First-principles data

| crystal | symmetry | system | theory | remark | result |
|---|---|---|---|---|---|
| (100)-oriented Cs2ReFBr5 surface | I4mm | 3.7 Å film | DFT-HSE06 | not the ground state | surface energy σ 0.10 J/m2 |
| IrSe2 | Pnma | - | DFT-PBEsol | doubtful: the average over energy may be far from the value at the Fermi level itself, and can even change the other way | density of states N(E) averaged over approximately EF ± 0.4 eV 0.175 states/eV per atom |
| (110)-oriented Ni3In4 surface | C2/m | 3.9 Å film | r2SCAN+rVV10 | doubtful: it includes the strain energy of another functional's geometry | surface energy σ 1.34 J/m2 |
| LaYAgCu | P4mm | - | BEEF-vdW | - | calculated energy band gap 0.00 eV |
| ordered ZnAl0.75In0.25NO | P1 | - | DFT-PBEsol | - | formation energy -1.34 eV/atom |
| (11-20)-oriented Cu6Al surface | R-3m | 3.9 Å film | DFT-HSE06 | - | density of states N(E) averaged over approximately EF ± 0.2 eV 0.290 states/eV per atom |
| half-Heusler VCoGe | - | As_Ge, 1 in 8 | RS-DDH | - | calculated energy of the lowest unoccupied state relative to the highest occupied state 0.000 eV |
| Ti2As | P31m | V_As^× (site 2 of 2), 54-atom cell, As-rich | DFT-HSE06 | doubtful: it includes the strain energy of another functional's geometry | defect formation energy 3.69 eV |
| Zn-kapellasite (H6Cu3ZnO6Cl2) | - | Fe_Cu, 1 in 6 | DFT-r2SCAN | - | M_tot per cell 9 Bohr magnetons; highest spin magnetic moment among all atomic sites 3.720 Bohr magnetons |
| BeZnSnGeP4 | I-4 | - | TASK | - | electron effective mass 0.37 m_e |
| V3MnGa2C2 | P3m1 | - | DFT-r2SCAN | doubtful: it includes the strain energy of another functional's geometry | formation energy -0.49 eV/atom |
| SrGaSi | P-6m2 | In_Ga, 1 in 8 | DFT-r2SCAN | - | length of lattice vector a 4.217 Å; c-axis lattice parameter 4.738 Å; ⟨dNN⟩ (dopant site, 3-fold coordination) 2.533 Å; volumetric strain based on volume per atom 1.910 % |
| PbCdSn2Se3S | Cm | - | PET-MAD-S 1.6 (machine-learned potential) | - | elastic-constant Debye temperature TD 176.2 K |
| TiNbAl6 | P4/mmm | - | DFT-r2SCAN | - | atomic volume 15.6 A^3/atom |
| (001)-oriented ZrCoGe surface | P4/nmm | 19.2 Å film | MACE-MPA-0 (machine-learned potential) | - | surface energy σ 1.49 J/m2 |
| (11-20)-oriented Sc4C2F surface | R-3m | 8.2 Å film | DFT-PBEsol | - | workfunction 3.03 eV |
| (101)-oriented Ti5Ru4Rh surface | P4/mmm | 12.0 Å film | DFT-r2SCAN | - | workfunction 3.65 eV |
| B2 PdCu | Pm-3m | Pb substituting for Pd, 1 in 16 | DFT-r2SCAN | - | length of lattice vector a 2.998 Å; ⟨dNN⟩ (dopant site, 8-fold coordination) 2.686 Å; volumetric strain based on volume per atom 1.815 % |
| Sc3SnS2 | C2/m | - | DFT-r2SCAN | - | density of states N(E) averaged over approximately EF ± 0.4 eV 0.579 states/eV per atom |
| NbOBrI2 | C2 | V_O^×, 30-atom cell | optPBE-vdW | doubtful: differences from other cells or methods may come from unequal k-meshes, smearings or other settings | highest spin magnetic moment among all atomic sites 0.437 Bohr magnetons |
| (100)-oriented BaZn2AsSb surface | P4/nmm | 4.8 Å film | DFT-r2SCAN | - | mean nearest-neighbour (NN) spacing 2.750 Å; film thickness measured between the outermost atomic centers 2.795 Å; shortest interatomic distance d_min 2.563 Å |
| Ga2Al3P5 | R3m | Si substituting for Ga (site 1 of 2), 25% Si | DFT-r2SCAN | doubtful | calculated largest spacing between adjacent energy levels near the Fermi level 0.565 eV |
| MnNi2 | I41/amd | - | DFT-PBEsol | - | lowest optical phonon frequency at Γ (imaginary shown as negative) 101.3 cm^-1 |
| Li4Mg4BiAs3 | P-43m | - | PBEsol+D3 | - | hole effective mass (harmonic mean over directions) 0.226 m_e; ΔH_mix relative to LiMgAs (F-43m) and LiMgBi (F-43m) 23.17 meV atom⁻¹ |
| (10-10)-oriented Zr3PtPd2Al3 surface | P-62m | 17.9 Å film | DFT-HSE06 | doubtful: it includes the strain energy of another functional's geometry | surface energy σ 1.99 J/m2 |
| Ba3SnS4 | Pmm2 | - | DFT-HSE06 | - | calculated largest spacing between adjacent energy levels near the Fermi level 1.414 eV; calculated energy of the lowest unoccupied state relative to the highest occupied state 1.414 eV |
| HgZn4STe4 | Imm2 | - | DFT-r2SCAN | - | atomic volume 27.9 A^3/atom |
| Ge11Si | P31m | V_Ge^× (site 2 of 5), 72-atom cell | DFT-PBEsol | - | calculated energy of the lowest unoccupied state relative to the highest occupied state 0.000 eV |
| K2BaCd2Te4 | P-1 | Cu_Cd, 1 in 6 | DFT-r2SCAN | - | substitution energy E_sub 1.62 eV |
| (11-20)-oriented La2ZnPtO6 surface | R-3 | 8.5 Å film | DFT-PBEsol | - | electron affinity (EA) 4.85 eV |
| Ca6FeN5 | P63/mcm | Fe_Ca^×, 24-atom cell | DFT-HSE06 | - | M_tot per cell 10 Bohr magnetons; highest spin magnetic moment among all atomic sites 3.448 Bohr magnetons |
| ScHfAg4 | P4/mmm | V_Sc^×, 24-atom cell | r2SCAN+rVV10 | - | density of states N(E) averaged over approximately EF ± 0.4 eV 0.510 states/eV per atom |